Formula & Case & Functional & Remark & Result \\
\hline
hydroxylated monoclinic HfO2(-111), with 2.3 terminal OH and 2.3 bridging OH per nm² & reaction O-H* + Ru(EtCp)2 → O-Ru(EtCp)* + EtCpH (Ru(EtCp)2 = bis(ethylcyclopentadienyl)ruthenium) at a full inhibitor layer of aniline (bound by aniline + OH* → C6H6N* + H2O; 4.6 per nm²), less one molecule per cell,, 1.31 nm² cell, gas at 10 Pa & transition-state theory on ωB97M-V//r2SCAN+rVV10 & not checked against measurements; from a constrained structure, not a true saddle; the final products' energy is unknown; with estimated vibrations & lg(r_net / s⁻¹) per site, competing pathways excluded, T = 150 °C -69.1; lg(r_net / s⁻¹) per site, competing pathways excluded, T = 250 °C -56.2; lg(r_net / s⁻¹) per site, competing pathways excluded, T = 350 °C -47.3 \\
TiN(111) with a full O overlayer on the next-layer N sites, a third of it H-terminated, carrying O-MoF5* from MoF6 + O-H* → O-MoF5* + HF & H2 adsorbed, surface cell area 0.93 nm² & transition-state theory on rev-vdW-DF2//r2SCAN+rVV10 & not checked against measurements & Arrhenius parameter E_a of molecular desorption at 250 °C 0.02 eV; log10 of the molecular desorption rate constant in s⁻¹ at 150 °C 12.3; log10 of the molecular desorption rate constant in s⁻¹ at 250 °C 12.3; log10 of the molecular desorption rate constant in s⁻¹ at 350 °C 12.3; log10 of the molecular desorption rate constant in s⁻¹ at 450 °C 12.3 \\